Calculated properties

| formula | case | functional | remark | ⁷¹Ga NMR quadrupolar coupling parameter C_Q [MHz] | EFG tensor asymmetry |
|---|---|---|---|---|---|
| low-density a-InGaZnO4 model with ρ = 5.24 g·cm⁻³ | Ga atom (bonded to 4 O at 1.77 to 1.94 Å), defect-free, quenched sample 7 | DFT (r2SCAN) | such values missed their lab check; a learned potential made the glass | -27.7 | 0.77 |